monoclinic C10H4Cl4N2O2 (#15)
functional: r²SCAN+D3(BJ)
longest distance from C to its first shell of neighbours: 1.469 Å

monoclinic C6H12 (#14), at a pressure of 2 GPa
functional: HSE06+D3
longest distance from C to its first shell of neighbours: 1.095 Å
change in volume: -12.74 %

ZrV2C (Cmcm), +1.2% biaxial strain in the (010) plane
functional: DFT (r2SCAN)
longest distance from C to its first shell of neighbours: 2.594 Å
strain normal to the (010) plane: -0.855 %

monoclinic C5H8F4N2O (#15), at a pressure of 1 GPa
functional: r²SCAN+D3(BJ)
longest distance from C to its first shell of neighbours: 1.542 Å
change in volume: -5.879 %

monoclinic Y2WMoSi2C (#8), +1% uniaxial deformation along [001]
functional: DFT (r2SCAN)
longest distance from C to its first shell of neighbours: 2.015 Å
mean transverse strain: -0.297 %

monoclinic benzene (C6H6), biaxial ε_∥ = -3%, (001) plane
functional: HSE06+D3
longest distance from C to its first shell of neighbours: 1.083 Å
strain normal to the (001) plane: 3.489 %

monoclinic C5H5NO3S (#14), at a pressure of 4 GPa
functional: r²SCAN+D3(BJ)
longest distance from C to its first shell of neighbours: 1.382 Å
change in volume: -12.41 %

triclinic C14H12Cl6Si2 (#2), biaxial ε_∥ = +0.5%, (001) plane
functional: HSE06+D3
longest distance from C to its first shell of neighbours: 1.512 Å

monoclinic C8H6N2S6 (#14), at a pressure of 2 GPa
functional: HSE06+D3
longest distance from C to its first shell of neighbours: 1.447 Å
change in volume: -13.50 %

triclinic C12H7NO3 (#2), at a pressure of 2 GPa
functional: HSE06+D3
longest distance from C to its first shell of neighbours: 1.441 Å
change in volume: -10.89 %

α-CF4 (C2/c), at 6 GPa
functional: HSE06+D3
longest distance from C to its first shell of neighbours: 1.321 Å
change in volume: -25.94 %

triclinic C18H14O2Se2 (#2), biaxial ε_∥ = +3%, (001) plane
functional: HSE06+D3
longest distance from C to its first shell of neighbours: 1.425 Å
strain normal to the (001) plane: -3.250 %

monoclinic Ti6C3S2 (#12), biaxial ε_∥ = +1%, (100) plane
functional: DFT (r2SCAN)
longest distance from C to its first shell of neighbours: 2.174 Å
strain normal to the (100) plane: -0.696 %

triclinic C4H10O (#1), at a pressure of 6 GPa
functional: rVV10
longest distance from C to its first shell of neighbours: 1.101 Å
change in volume: -19.92 %

triclinic C17H15NO4 (#1), +2% equibiaxial strain in (001), other strain components zero
functional: rVV10
remark: doubtful: the result may have an error that comes from the set-up or the analysis
longest distance from C to its first shell of neighbours: 1.522 Å

triclinic C4H8N10O8 (#2), biaxial ε_∥ = +1.6%, (010) plane
functional: r²SCAN+D3(BJ)
longest distance from C to its first shell of neighbours: 1.444 Å
strain normal to the (010) plane: -1.435 %